crystal; space group; system; measured; theory; computed energy gap [eV]
rhombohedral In₂LuMgPd₄; R-3m; +1.5% uniaxial strain parallel to [0001]; -; DFT-PBEsol; 0.0
TaNb; P4/nmm; -; -; MS1; 0.0
tetragonal GeHfY; P4/nmm; -; -; DFT-PBEsol; 0.0
hexagonal CdSe; P6₃/mmc; relaxed from C2/m; CdSe (hexagonal (α)): band gap 1.7 eV (direct); HSE06+D3(BJ); 1.2
orthorhombic Al₂Ti; Cmcm; -; -; DFT (LDA); 0.0
rhombohedral At₂ClLa; R3m; +1% biaxial strain parallel to (0001); -; N12-SX; 2.8
cubic AuV; Pm-3m; -; -; MS2; 0.0
hexagonal Ge₃Hf₅; P6₃/mcm; under an applied pressure of 8 GPa; Ge3Hf5 (P63/mcm) at ambient pressure: band gap 0 eV (metallic, no gap); MVS; 0.0
trigonal HfTaTe₆Zr; P3m1; -; -; DFT (LDA); 0.0
tetragonal Na₃S₄Ta; I-42m; -; -; SCAN0; 4.7
tetragonal ordered MnCo₂Si₀.₅Ge₀.₅; P4/mmm; +2% biaxial strain parallel to (001); -; WC; 0.0
cubic Cu₃Ge₄O₁₂Sr; Im-3; -1% biaxial strain parallel to (001); -; DFT-r2SCAN; 1.7
orthorhombic As₂MgSn₂; Cmc2₁; -1% uniaxial strain parallel to [100]; -; DFT-HSE06; 0.0
Hf2TiNi4Ge4; Immm; -; -; r2SCAN+rVV10; 0.0
tetragonal CoIr₂W; I4/mmm; uudd state; -; MS1; 0.0
rock salt CTa; Fm-3m; -; -; DFT (LDA); 0.0
orthorhombic AlGa₄InN₆; Cmmm; -; -; TASK; 1.4
orthorhombic Hf₅Pb; Cmmm; -; -; r2SCAN+SOC; 0.0
triclinic SeTeW; P-1; C2/m ordered phase; -; HSE06+D3(BJ); 0.0
C2H10N2OSe3W; P21/c; -; -; rSCAN; 2.3
orthorhombic ordered Ba₀.₇₅Sr₀.₂₅O; Amm2; -; -; DD-r2SCANH; 4.1
orthorhombic O₄PdPtRb₂; Amm2; -1.2% biaxial strain parallel to (100); -; DFT-r2SCAN; 0.0
monoclinic Au₂GeO₃; P2₁/m; -; -; HSEsol; 0.0
orthorhombic Cl₂O₂Se; Fdd2; under an applied pressure of 4 GPa; -; rev-vdW-DF2; 1.8